Cs2InBr5 [I4mm, tetragonal] by r2SCAN meta-GGA -> elastic constant C44 5.22 GPa, polycrystalline Poisson's ratio ν (Hill average) 0.316, longitudinal acoustic velocity (polycrystalline average) 2.022 km s⁻¹, S-wave velocity of the polycrystalline material 1.048 km s⁻¹, Debye temperature (elastic) 100.4 K